C in Fd-3m, Hf on C's site | DD-RSH-CAM | nearest-neighbour distance d_NN of Hf (neighbour: C), charge +1: 1.89 Å | Hf displacement from the ideal lattice site, charge state +1: 0.44 Å | nearest-neighbour distance d_NN of Hf (neighbour: C), charge 0: 1.87 Å | Hf displacement from the ideal lattice site, charge state 0: 0.47 Å | nearest-neighbour distance d_NN of Hf (neighbour: C), charge -1: 1.90 Å | Hf displacement from the ideal lattice site, charge state -1: 0.07 Å